2H-MoS2 [P63/mmc], La on Mo's site by DD-RSH-CAM (remark: a charge may not be stable; this method missed its lab check) => minimum stable charge state -3 e
diamond-cubic Ge [Fd3̄m, cubic], Fe substitutional (Fe_{Ge}) by DD-RSH-CAM (remark: a further charge may be stable; a charge may not be stable; this method missed its lab check) => minimum stable charge state -2 e
C [Fd3̄m, cubic], La substitutional (La_{C}) by DD-RSH-CAM (remark: this method missed its lab check) => minimum stable charge state -1 e
tungstenite (WS₂) [P6₃/mmc, hexagonal], I dopant on a S site (I_{S}) by r2SCAN+rVV10 with HSE06 band edges (remark: a charge may not be stable; this method missed its lab check) => minimum stable charge state -1 e
CdI2-type HfS₂, Ge dopant on a S site (Ge_{S}) by DFT-HSE06 (remark: a charge may not be stable; a further charge may be stable) => minimum stable charge state -2 e
ordered Sc₀.₁₂₅Al₀.₈₇₅N [Cm, monoclinic], Mo dopant on a Sc site (Mo_{Sc}), chemically ordered alloy by DFT-HSE06 (remark: a charge may not be stable) => minimum stable charge state -2 e
zinc-blende GaP, As dopant on a Ga site (As_{Ga}) by DFT-HSE06 (remark: a charge may not be stable) => minimum stable charge state -1 e
ferroelectric LiNbO3 [R3c], La on Li's site by DFT-HSE06 (remark: a further charge may be stable) => minimum stable charge state 0.00 e
wurtzite BeO, Ru dopant on a Be site (Ru_{Be}) by DFT-HSE06 (remark: a further charge may be stable) => minimum stable charge state -4 e
2H-MoTe₂ [P6₃/mmc, hexagonal], Sn dopant on a Te site (Sn_{Te}) by r2SCAN+rVV10 with HSE06 band edges (remark: a charge may not be stable) => minimum stable charge state -2 e
tetragonal rutile SnO₂, In dopant on a Sn site (In_{Sn}) by DFT-HSE06 (remark: a lower state may be missing; a further charge may be stable; not checked against measurements) => minimum stable charge state -1 e
hafnium oxide (HfO₂) [Pca2₁, orthorhombic], Au interstitial (Auᵢ) by DD-RSH-CAM (remark: a lower state may be missing; the carriers may be the host's own; a further charge may be stable; this method missed its lab check) => minimum stable charge state -1 e
As₂Se₃ [C2/m, monoclinic], Sb dopant on a Se site (Sb_{Se}), Wyckoff letter i, multiplicity 4, bonded to 3 As, mean bond length 2.58 Å by r2SCAN+rVV10 with HSE06 band edges (remark: this method missed its lab check) => minimum stable charge state -1 e
ZnTe [F-43m], Ge on Zn's site by DD-RSH-CAM (remark: a charge may not be stable; a further charge may be stable) => minimum stable charge state -2 e
zinc-blende Ge₀.₅Si₀.₅, Ba dopant on a Si site (Ba_{Si}) by DD-RSH-CAM (remark: a further charge may be stable; a charge may not be stable) => minimum stable charge state -2 e
alpha-Al₂O₃ [R3̄c, rhombohedral], F interstitial (Fᵢ) by r2SCAN with HSE06 band edges (remark: a lower state may be missing) => minimum stable charge state -1 e
calcium fluoride (CaF₂) [Fm3̄m, cubic], Ni interstitial (Niᵢ) by r2SCAN with HSE06 band edges (remark: a lower state may be missing; a further charge may be stable) => minimum stable charge state -2 e
alpha-Si₃N₄, Pd interstitial (Pdᵢ) by DFT-HSE06 (remark: a lower state may be missing; a charge may not be stable; a further charge may be stable; the carriers may be the host's own; this method missed its lab check) => minimum stable charge state -4 e
4H-SiC, Ti dopant on a C site (Ti_{C}), site 2b, first coordination shell 4 × Si, average site–Si distance 1.88 Å by DFT-HSE06 (remark: this method missed its lab check) => minimum stable charge state -1 e
2H-MoSe₂, Y dopant on a Mo site (Y_{Mo}) by DFT-HSE06 (remark: a charge may not be stable; not checked against measurements) => minimum stable charge state -3 e
dysprosium oxide (Dy₂O₃) [Ia3̄, cubic], Cu interstitial (Cuᵢ) by DFT-HSE06 (remark: a lower state may be missing; the carriers may be the host's own; a further charge may be stable; this method missed its lab check) => minimum stable charge state -1 e
zinc-blende GaSb, As dopant on a Ga site (As_{Ga}) by DD-RSH-CAM (remark: a further charge may be stable) => minimum stable charge state 0.00 e
ordered Hf₀.₅Zr₀.₅O₂ [Cmmm, orthorhombic], Ge dopant on a Hf site (Ge_{Hf}) by DD-RSH-CAM => minimum stable charge state -2 e
zinc indium gallium oxide (ZnInGaO₄) [R3m, rhombohedral], Pt dopant on a Zn site (Pt_{Zn}) by DFT-HSE06 (remark: a further charge may be stable) => minimum stable charge state 0.00 e
c-BN, Co dopant on a B site (Co_{B}) by DD-RSH-CAM (remark: this method missed its lab check) => minimum stable charge state -1 e
LiNbO3-type LiTaO₃, Ru interstitial (Ruᵢ) by DD-RSH-CAM (remark: a lower state may be missing; a further charge may be stable; this method missed its lab check) => minimum stable charge state 0.00 e
cubic CdS [F4̄3m, cubic], P interstitial (Pᵢ) by DD-RSH-CAM (remark: a lower state may be missing; a further charge may be stable; the guest may have taken a host atom's site; this method missed its lab check) => minimum stable charge state -1 e
zinc-blende GaAs, Si interstitial (Siᵢ) by DFT-HSE06 (remark: a lower state may be missing; the guest may have taken a host atom's site; this method missed its lab check) => minimum stable charge state 0.00 e
ordered Ga₀.₁₂₅Al₀.₈₇₅N [Cm, monoclinic], H dopant on a N site (H_{N}), ordered alloy, site 4b, coordination 3 Al + 1 Ga, mean host bond length 1.90 Å by DFT-HSE06 (remark: a charge may not be stable) => minimum stable charge state -2 e
rhombohedral BaTiO₃ [R3m, rhombohedral], C dopant on a Ti site (C_{Ti}) by DFT-HSE06 => minimum stable charge state 0.00 e
wurtzite AlN, Ru dopant on an Al site (Ru_{Al}) by DFT-HSE06 (remark: a charge may not be stable) => minimum stable charge state -3 e
bixbyite Y₂O₃, Ce dopant on an Y site (Ce_{Y}), site 8a, first coordination shell 6 × O, average site–O distance 2.28 Å by DFT-HSE06 (remark: the carriers may be the host's own; a charge may not be stable; not checked against measurements) => minimum stable charge state -1 e